First-principles data

amorphous multicomponent oxide with In, Ga and Zn cations in a mole ratio of 3:2:1, In atom (bonded to 6 O at 2.13 to 2.29 Å), defect-free, melt-quenched sample 5 / HSE06 on r2SCAN geometries (remark: such values missed their lab check, which had only other elements; a learned potential made the glass) / ¹¹⁵In C_Q -181 MHz
rocksalt MgO/ZnO (111) superlattice, period of 3 + 1 cation planes, relaxed to zero stress, R3̄m, pseudocubic frame with a ≤ b ≤ c, mechanically clamped single-domain response at 0 K / r2SCAN+rVV10 with PBEsol's Born charges and ε∞ (remark: not checked against measurements; r2SCAN+rVV10 misses the rise in permittivity seen in real (Be,Mg)O films) / lowest principal static dielectric constant 11.1 / principal static dielectric constant ε_2 (ε_1 ≤ ε_2 ≤ ε_3) 12.4 / maximum static dielectric eigenvalue ε_max 12.4